Calculated properties

## the gas-phase reaction Al(CH3)3 + Si(NH2)(OSiH3)3 → Al(NHSi(OSiH3)3)(CH3)2 + CH4, second reactant: a molecular model of an amino group on oxide; surface modeled: silicon oxynitride
transition-state theory with Eckart tunneling on PBE0-D3(BJ)//ωB97X-D3(BJ) results
remark: not checked against measurements
log₁₀[k_∞(100 °C)/(cm³ molec⁻¹ s⁻¹)]: -16.1
log₁₀[k_∞(200 °C)/(cm³ molec⁻¹ s⁻¹)]: -16.2
log₁₀[k_∞(300 °C)/(cm³ molec⁻¹ s⁻¹)]: -16.2
log₁₀[k_∞(400 °C)/(cm³ molec⁻¹ s⁻¹)]: -16.2

## gas-phase oxidative addition CoCp(CO) + H2O → CoHCp(OH)(CO)
transition-state theory with Eckart tunneling on r2SCAN-D4//ωB97X-D3(BJ) results
remark: the same calculation in ωB97M-V missed its lab check on rates; needs a change of spin, so may be far slower; may be far slower at low pressure
log10 of the high-pressure rate constant k_∞ (cm³ molecule⁻¹ s⁻¹) on the singlet potential energy surface at T = 100 °C: -21.2
log10 of the high-pressure rate constant k_∞ (cm³ molecule⁻¹ s⁻¹) on the singlet potential energy surface at T = 200 °C: -19.7
log10 of the high-pressure rate constant k_∞ (cm³ molecule⁻¹ s⁻¹) on the singlet potential energy surface at T = 300 °C: -18.7
log10 of the high-pressure rate constant k_∞ (cm³ molecule⁻¹ s⁻¹) on the singlet potential energy surface at T = 400 °C: -18.0

## the gas-phase ligand exchange SiCl4 + SiH4 → SiHCl3 + SiH3Cl
transition-state theory with Eckart tunneling on CCSD(T)//ωB97X-D3(BJ) results
remark: not checked against measurements
log₁₀[k_∞(100 °C)/(cm³ molec⁻¹ s⁻¹)]: -40.5
log₁₀[k_∞(200 °C)/(cm³ molec⁻¹ s⁻¹)]: -34.7
log₁₀[k_∞(300 °C)/(cm³ molec⁻¹ s⁻¹)]: -30.8
log₁₀[k_∞(400 °C)/(cm³ molec⁻¹ s⁻¹)]: -28.1

## the gas-phase ligand exchange MoO2F2 + SiH3N(CH3)2 → MoO2(N(CH3)2)F + SiH3F
transition-state theory with Eckart tunneling on PBE0-D3(BJ)//ωB97X-D3(BJ) results
remark: not checked against measurements; overstated, as the saddle lies below the reactants
log₁₀[k_∞(100 °C)/(cm³ molec⁻¹ s⁻¹)]: -12.9
log₁₀[k_∞(200 °C)/(cm³ molec⁻¹ s⁻¹)]: -13.6
log₁₀[k_∞(300 °C)/(cm³ molec⁻¹ s⁻¹)]: -14.0
log₁₀[k_∞(400 °C)/(cm³ molec⁻¹ s⁻¹)]: -14.2

## gas-phase reaction Mo(CO)5 + HOSiH2OSiH2OH → MoH(OSiH2OSiH2OH)(CO)5, second reactant: a molecular model of a pair of neighbouring silanols; surface modeled: silica
transition-state theory with Eckart tunneling on r2SCAN-D4//ωB97X-D3(BJ) results
remark: not checked against measurements; a proton relay through the neighboring OH wasn't searched, and can be far lower
log₁₀[k_∞(100 °C)/(cm³ molec⁻¹ s⁻¹)]: -24.0
log₁₀[k_∞(200 °C)/(cm³ molec⁻¹ s⁻¹)]: -22.3
log₁₀[k_∞(300 °C)/(cm³ molec⁻¹ s⁻¹)]: -21.1
log₁₀[k_∞(400 °C)/(cm³ molec⁻¹ s⁻¹)]: -20.2

## the gas-phase silylation WH2Cp2 + SiH4 → WH2(SiH3)Cp + CpH
transition-state theory with Eckart tunneling on PW6B95-D3(BJ)//ωB97X-D3(BJ) results
remark: not checked against measurements; in ωB97M-V at 300 °C it's limited by the products' separation, so only an upper bound; a ground state's spin is unsure; needs a change of spin, so may be far slower; strong spin-orbit coupling is left out
log10 of the high-pressure rate constant k_∞ (cm³ molecule⁻¹ s⁻¹) on the singlet potential energy surface at T = 100 °C: -49.8
log10 of the high-pressure rate constant k_∞ (cm³ molecule⁻¹ s⁻¹) on the singlet potential energy surface at T = 200 °C: -40.3
log10 of the high-pressure rate constant k_∞ (cm³ molecule⁻¹ s⁻¹) on the singlet potential energy surface at T = 300 °C: -34.1
log10 of the high-pressure rate constant k_∞ (cm³ molecule⁻¹ s⁻¹) on the singlet potential energy surface at T = 400 °C: -29.7

## gas-phase reaction TiF4 + H2O2 → Ti(OOH)F3 + HF
transition-state theory with Eckart tunneling on ωB97M-V//ωB97X-D3(BJ) results
remark: this method missed its lab check on rates
log₁₀[k_∞(100 °C)/(cm³ molec⁻¹ s⁻¹)]: -18.1
log₁₀[k_∞(200 °C)/(cm³ molec⁻¹ s⁻¹)]: -17.2
log₁₀[k_∞(300 °C)/(cm³ molec⁻¹ s⁻¹)]: -16.6
log₁₀[k_∞(400 °C)/(cm³ molec⁻¹ s⁻¹)]: -16.2

## bimolecular oxidative-addition reaction between Rh(CH2CHCH2)(CO)2(g) and CH3CH2I(g) producing Rh(CH2CHCH2)(C2H5)I(CO)2(g)
transition-state theory with Eckart tunneling on r2SCAN-D4//ωB97X-D3(BJ) results
remark: the same calculation in ωB97M-V missed its lab check on rates; may be far slower at low pressure; backside and radical paths weren't searched
log₁₀[k_∞(100 °C)/(cm³ molec⁻¹ s⁻¹)]: -32.6
log₁₀[k_∞(200 °C)/(cm³ molec⁻¹ s⁻¹)]: -29.0
log₁₀[k_∞(300 °C)/(cm³ molec⁻¹ s⁻¹)]: -26.5
log₁₀[k_∞(400 °C)/(cm³ molec⁻¹ s⁻¹)]: -24.8

## gas-phase reaction MoOF4 + SiF(OH)(OSiH3)2 → MoO(OSiF(OSiH3)2)F3 + HF, second reactant: a molecular model of a silanol beside a fluoride; surface modeled: silica
transition-state theory with Eckart tunneling on PBE0-D3(BJ)//ωB97X-D3(BJ) (ωB97X-V for some structures) results
remark: not checked against measurements
log₁₀[k_∞(100 °C)/(cm³ molec⁻¹ s⁻¹)]: -18.2
log₁₀[k_∞(200 °C)/(cm³ molec⁻¹ s⁻¹)]: -17.8
log₁₀[k_∞(300 °C)/(cm³ molec⁻¹ s⁻¹)]: -17.5
log₁₀[k_∞(400 °C)/(cm³ molec⁻¹ s⁻¹)]: -17.3

## gas-phase reaction Si(OCH3)3(CH2CH2CH3) + Si(OH)(OSiH3)3 → Si(OCH3)2(CH2CH2CH3)(OSi(OSiH3)3) + CH3OH, second reactant: a molecular model of a lone silanol; surface modeled: silica
transition-state theory with Eckart tunneling on PBE0-D3(BJ)//ωB97X-D3(BJ) results
remark: not checked against measurements
log₁₀[k_∞(100 °C)/(cm³ molec⁻¹ s⁻¹)]: -26.6
log₁₀[k_∞(200 °C)/(cm³ molec⁻¹ s⁻¹)]: -24.9
log₁₀[k_∞(300 °C)/(cm³ molec⁻¹ s⁻¹)]: -23.8
log₁₀[k_∞(400 °C)/(cm³ molec⁻¹ s⁻¹)]: -23.0

## MoO2Br2 + NH3 → MoO(NH2)(OH)Br2 (addition, gas phase)
transition-state theory with Eckart tunneling on CCSD(T)//ωB97X-D3(BJ) results
remark: not checked against measurements; may be far slower at low pressure; its basis overbinds saddles with such heavy atoms, so the barrier is probably too low
log₁₀[k_∞(100 °C)/(cm³ molec⁻¹ s⁻¹)]: -28.5
log₁₀[k_∞(200 °C)/(cm³ molec⁻¹ s⁻¹)]: -25.4
log₁₀[k_∞(300 °C)/(cm³ molec⁻¹ s⁻¹)]: -23.3
log₁₀[k_∞(400 °C)/(cm³ molec⁻¹ s⁻¹)]: -21.8

## gas-phase insertion reaction of SiH2 with SiCl(CH3)3 giving CH3Si(CH3)2SiH2Cl
transition-state theory with Eckart tunneling on PW6B95-D3(BJ)//ωB97X-D3(BJ) results
remark: the same calculation in ωB97M-V missed its lab check on rates; overstated, as the saddle lies below the reactants; may be far slower at low pressure
log₁₀[k_∞(100 °C)/(cm³ molec⁻¹ s⁻¹)]: -11.7
log₁₀[k_∞(200 °C)/(cm³ molec⁻¹ s⁻¹)]: -12.2
log₁₀[k_∞(300 °C)/(cm³ molec⁻¹ s⁻¹)]: -12.5
log₁₀[k_∞(400 °C)/(cm³ molec⁻¹ s⁻¹)]: -12.7